DFT results

When a (100) slab of orthorhombic ordered Sn₀.₂₅Si₀.₇₅ (#51) (7.9 Å film, hydrogen-capped) is calculated with DFT-r2SCAN, the ionization energy is 4.80 eV.